Computed values

[LAK on r2SCAN geometries] amorphous Ga-Zn oxide (Ga:Zn = 1:1), O atom (neighbours Ga at 1.80 Å (which has 4 O), Ga at 1.89 Å (5 O), Zn at 1.99 Å (5 O); 2.7 Å from the defect) at interstitial H (charge -1; as H on metal; nearest metals Ga at 1.6 Å, Ga at 2.5 Å, Zn at 2.7 Å, Ga at 2.8 Å and Zn at 3.0 Å) (remark: such values missed their lab check; a learned potential made the glass; usually not the lowest form at this charge; includes a lasting rearrangement of the glass): C_Q(¹⁷O) = 3.76 MHz, electric-field-gradient (EFG) asymmetry η = 0.73
[HSE06 on r2SCAN geometries] amorphous 1:4:1 indium-gallium-zinc oxide, O atom (bonded to 1 In and 2 Ga; 3.26 Å from the defect) at interstitial H (charge -1; as a hydroxyl; nearest metals Ga at 2.4 Å, Zn at 2.4 Å, Ga at 2.5 Å, Ga at 2.5 Å and In at 2.8 Å) (remark: such values missed their lab check; a learned potential made the glass; metals trap two of the electrons, and in HSE06 such forms are almost never as stable as charge +1): C_Q(¹⁷O) = 4.56 MHz
[r2SCAN] amorphous 1:2:1 indium-gallium-zinc oxide, O atom (bonded to 1 In, 1 Ga and 1 Zn; 3.40 Å from the defect) at an O vacancy (charge 0; the missing O was bonded to 1 In and 2 Ga; nearest metals Ga at 1.4 Å, Ga at 1.5 Å, In at 3.3 Å, In at 3.4 Å and Ga at 3.5 Å) (remark: such values missed their lab check; a learned potential made the glass; includes a lasting rearrangement of the glass): C_Q(¹⁷O) = 3.60 MHz, electric-field-gradient (EFG) asymmetry η = 0.68
[r2SCAN with semicore states] amorphous In-Ga oxide (In:Ga = 1:1), O atom (bonded to 4 Ga at 1.89 to 2.17 Å), defect-free, quenched sample 5 (remark: such values missed their lab check; a learned potential made the glass): C_Q(¹⁷O) = 3.05 MHz
[LAK on r2SCAN geometries] amorphous Ga2O3, O atom (bonded to 3 Ga; 2.87 Å from the defect) at an O vacancy with one H 3.0 Å away (charge -1; as H on metal; the missing O was bonded to 3 Ga; the metals nearest to the vacant site are Ga at 1.5 Å, Ga at 1.8 Å, Ga at 2.3 Å, Ga at 3.2 Å and Ga at 3.5 Å) (remark: such values missed their lab check; a learned potential made the glass; metals trap two of the electrons): C_Q(¹⁷O) = 3.97 MHz
[HSE06 on r2SCAN geometries] amorphous indium zinc oxide with an atomic In:Zn ratio of 1:1, O atom (bonded to 3 In and 1 Zn; 3.00 Å from the defect) at an O vacancy with one H 3.4 Å away (charge -1; as H on metal; the missing O was bonded to 3 In and 1 Zn; the metals nearest to the vacant site are Zn at 1.6 Å, In at 1.9 Å, In at 1.9 Å, In at 2.8 Å and In at 3.4 Å) (remark: such values missed their lab check; a learned potential made the glass; it may ionize in a larger cell; metals trap two of the electrons, and in HSE06 such forms are almost never as stable as charge +1): C_Q(¹⁷O) = -1.29 MHz
[HSE06 on r2SCAN geometries] amorphous indium zinc oxide with an atomic In:Zn ratio of 2:1, O atom (bonded to 3 In; 3.44 Å from the defect) at an O vacancy (charge 0; the missing O was bonded to 3 In and 1 Zn; nearest metals In at 1.7 Å, In at 2.2 Å, Zn at 2.3 Å, In at 2.7 Å and Zn at 3.4 Å) (remark: such values missed their lab check; a learned potential made the glass; it may ionize in a larger cell): C_Q(¹⁷O) = 2.19 MHz
[LAK on r2SCAN geometries] amorphous Ga-Zn oxide (Ga:Zn = 1:5), O atom (bonded to 1 Ga and 2 Zn; 2.64 Å from the defect) at interstitial H (charge -1; as a hydroxyl; nearest metals Zn at 2.3 Å, Zn at 2.5 Å, Zn at 2.8 Å, Zn at 3.0 Å and Zn at 3.4 Å) (remark: such values missed their lab check; a learned potential made the glass; metals trap two of the electrons, and in HSE06 such forms are almost never as stable as charge +1; includes a lasting rearrangement of the glass): C_Q(¹⁷O) = 3.64 MHz
[r2SCAN] amorphous 5:1:6 indium-gallium-zinc oxide, O atom (bonded to 1 In and 3 Zn; to 1 In and 2 Zn without the defect; 2.78 Å from the defect) at interstitial H (charge -1; as H on metal; nearest metals Zn at 1.7 Å, Zn at 1.8 Å, Zn at 2.9 Å, Zn at 2.9 Å and In at 3.1 Å) (remark: such values missed their lab check; a learned potential made the glass; usually not the lowest form at this charge): C_Q(¹⁷O) = -3.32 MHz, electric-field-gradient (EFG) asymmetry η = 0.11
[r2SCAN] amorphous phase of InGaZnO4 (3 K/ps quench), O atom (neighbours Zn at 1.90 Å (which has 5 O), Zn at 2.00 Å (4 O), In at 2.13 Å (5 O); 2.42 Å from the defect) at an O vacancy with one H 2.4 Å away (charge -1; as H on metal; the missing O was bonded to 2 Ga and 1 Zn; the metals nearest to the vacant site are Zn at 1.4 Å, Ga at 1.4 Å, Ga at 2.0 Å, Zn at 3.4 Å and Zn at 3.7 Å) (remark: such values missed their lab check; a learned potential made the glass; it may ionize in a larger cell; metals trap two of the electrons, and in HSE06 such forms are almost never as stable as charge +1): C_Q(¹⁷O) = -2.47 MHz, electric-field-gradient (EFG) asymmetry η = 0.14
[LAK on r2SCAN geometries] amorphous In-Zn oxide (In:Zn = 5:1), O atom (bonded to 3 In and 1 Zn; 3.11 Å from the defect) at an O vacancy (charge 0; the missing O was bonded to 3 In; nearest metals In at 1.6 Å, In at 1.9 Å, In at 2.1 Å, In at 3.6 Å and In at 3.6 Å) (remark: such values missed their lab check; a learned potential made the glass; the sign means little, as η is near 1): C_Q(¹⁷O) = 2.22 MHz
[LAK on r2SCAN geometries] amorphous 3:2:1 indium-gallium-zinc oxide, O atom (bonded to 3 In and 1 Ga at 1.99 to 2.28 Å), quenched, defect-free, sample ID 8 (remark: such values missed their lab check; a learned potential made the glass; the sign means little, as η is near 1): C_Q(¹⁷O) = -3.03 MHz
[r2SCAN] amorphous Ga-Zn oxide (Ga:Zn = 2:1), O atom (bonded to 2 Ga and 2 Zn; to 2 Ga and 1 Zn without the defect; 3.75 Å from the defect) at an O vacancy with one H 2.0 Å away (charge -1; as H on metal; the missing O was bonded to 2 Ga and 2 Zn; the metals nearest to the vacant site are Ga at 1.5 Å, Zn at 1.6 Å, Ga at 2.0 Å, Zn at 2.7 Å and Zn at 2.8 Å) (remark: such values missed their lab check; a learned potential made the glass; metals trap two of the electrons; the sign means little, as η is near 1): C_Q(¹⁷O) = -3.14 MHz, electric-field-gradient (EFG) asymmetry η = 0.92
[LAK on r2SCAN geometries] amorphous 2:3:1 indium-gallium-zinc oxide, O atom (bonded to 2 In and 2 Zn; 2.51 Å from the defect) at an O vacancy holding one H (charge +1; as H on metal; the missing O was bonded to 2 Ga and 1 Zn; nearest metals Ga at 1.7 Å, Ga at 1.7 Å, Zn at 2.6 Å, Ga at 3.5 Å and Zn at 3.5 Å) (remark: such values missed their lab check; a learned potential made the glass; includes a lasting rearrangement of the glass): C_Q(¹⁷O) = 2.15 MHz
[r2SCAN] amorphous indium gallium oxide with an atomic In:Ga ratio of 1:5, O atom (bonded to 1 In and 2 Ga; 2.62 Å from the defect) at interstitial H (charge +1; as a hydroxyl; nearest metals Ga at 2.4 Å, Ga at 2.5 Å, In at 2.5 Å, Ga at 2.7 Å and Ga at 3.3 Å) (remark: such values missed their lab check; a learned potential made the glass): C_Q(¹⁷O) = -3.86 MHz, electric-field-gradient (EFG) asymmetry η = 0.70
[r2SCAN with semicore states] amorphous indium gallium oxide with an atomic In:Ga ratio of 2:1, O atom (bonded to 2 In and 2 Ga at 1.85 to 2.64 Å), quenched, defect-free, sample ID 7 (remark: such values missed their lab check; a learned potential made the glass): C_Q(¹⁷O) = 3.59 MHz
[LAK on r2SCAN geometries] amorphous In-Zn oxide (In:Zn = 1:2), O atom (bonded to 2 In and 2 Zn; 2.84 Å from the defect) at an O vacancy holding one H (charge -1; as H on metal; the missing O was bonded to 2 In and 2 Zn; nearest metals Zn at 1.9 Å, In at 2.1 Å, Zn at 2.4 Å, In at 2.5 Å and Zn at 2.9 Å) (remark: such values missed their lab check; a learned potential made the glass; it may ionize in a larger cell; metals trap two of the electrons, and in HSE06 such forms are almost never as stable as charge +1; includes a lasting rearrangement of the glass): C_Q(¹⁷O) = -2.01 MHz
[r2SCAN with semicore states] amorphous indium gallium oxide with an atomic In:Ga ratio of 1:2, O atom (bonded to 1 In and 3 Ga at 1.86 to 2.34 Å), quenched, defect-free, sample ID 6 (remark: such values missed their lab check; a learned potential made the glass; the sign means little, as η is near 1): C_Q(¹⁷O) = -3.41 MHz
[LAK on r2SCAN geometries] amorphous gallium zinc oxide with an atomic Ga:Zn ratio of 5:1, O atom (bonded to 3 Ga and 1 Zn; 3.38 Å from the defect) at an O vacancy (charge +2; the missing O was bonded to 2 Ga and 1 Zn; nearest metals Ga at 1.8 Å, Zn at 2.4 Å, Ga at 2.5 Å, Ga at 3.2 Å and Ga at 3.5 Å) (remark: such values missed their lab check; a learned potential made the glass): C_Q(¹⁷O) = -2.93 MHz
[r2SCAN] amorphous In2O3, O atom (bonded to 3 In; 3.33 Å from the defect) at interstitial H (charge +1; as a hydroxyl; nearest metals In at 2.4 Å, In at 2.7 Å, In at 2.7 Å, In at 2.8 Å and In at 2.8 Å) (remark: such values missed their lab check; a learned potential made the glass): C_Q(¹⁷O) = 4.51 MHz, electric-field-gradient (EFG) asymmetry η = 0.71
[r2SCAN with semicore states] amorphous indium zinc oxide with an atomic In:Zn ratio of 1:3, O atom (bonded to 2 In and 2 Zn at 1.94 to 2.24 Å), quenched, defect-free, sample ID 5 (remark: such values missed their lab check; a learned potential made the glass): C_Q(¹⁷O) = -2.70 MHz
[r2SCAN] amorphous Ga-Zn oxide (Ga:Zn = 1:2), O atom (bonded to 4 Zn; 3.02 Å from the defect) at an O vacancy (charge +2; the missing O was bonded to 1 Ga and 2 Zn; nearest metals Ga at 1.9 Å, Zn at 2.6 Å, Zn at 3.0 Å, Ga at 3.0 Å and Zn at 3.6 Å) (remark: such values missed their lab check; a learned potential made the glass): C_Q(¹⁷O) = -1.26 MHz, electric-field-gradient (EFG) asymmetry η = 0.18
[LAK on r2SCAN geometries] amorphous In-Ga-Zn oxide (In:Ga:Zn = 2:1:3), O atom (bonded to 2 In, 1 Ga and 1 Zn at 1.92 to 2.19 Å), defect-free, quenched sample 3 (remark: such values missed their lab check; a learned potential made the glass): C_Q(¹⁷O) = 1.10 MHz
[r2SCAN] amorphous 4:1:1 indium-gallium-zinc oxide, O atom (bonded to 2 In, 1 Ga and 1 Zn; 2.52 Å from the defect) at an O vacancy with one H 3.6 Å away (charge -1; as H on metal; the missing O was bonded to 2 In, 1 Ga and 1 Zn; the metals nearest to the vacant site are Zn at 1.8 Å, In at 1.8 Å, Zn at 2.5 Å, In at 2.7 Å and In at 3.5 Å) (remark: such values missed their lab check; a learned potential made the glass; it may ionize in a larger cell; metals trap two of the electrons, and in HSE06 such forms are almost never as stable as charge +1; the sign means little, as η is near 1): C_Q(¹⁷O) = 2.86 MHz, electric-field-gradient (EFG) asymmetry η = 0.92